{"compound": "LuNbN2", "space_group": "P63/mmc", "method": "PBE", "heat of formation [eV/atom]": -1.49}
{"compound": "CsBaSrPt", "space_group": "P3m1", "method": "r2SCAN+rVV10", "heat of formation [eV/atom]": -0.44}
{"compound": "rock salt ScN", "method": "r2SCAN", "heat of formation [eV/atom]": -2.18, "experiment": "formation enthalpy = -313.8 kJ/mol (cubic, 298 K)"}
{"compound": "KLaBe4N4", "space_group": "P4/mcc", "method": "r2SCAN", "heat of formation [eV/atom]": -1.11}